DFT results

Within hybrid DFT (HSE06), Na3AgBr4 (Pm-3m) is found to have a theoretical band gap of 2.68 eV.